Simulation summary

| crystal | symmetry | case | theory | theoretical maximum gap around the Fermi energy [eV] | theoretical highest occupied to lowest unoccupied eigenvalue gap [eV] |
|---|---|---|---|---|---|
| Na2SnBr4 | Cmmm | neutral Sn interstitial, 28-atom cell | TASK | 2.011 | 1.252 |